Calculated properties

MgMnO₂ in R3̄m, no. 166 by r2SCAN+U → maximum phonon wavenumber 640 cm-1, phonon band centre 329 cm-1, θ_D (from mean phonon frequency) 632 K, largest phonon band gap 0 cm-1, phonon zero-point energy E_ZP 61.3 meV per atom, c_v at 298 K 0.719 J g⁻¹ K⁻¹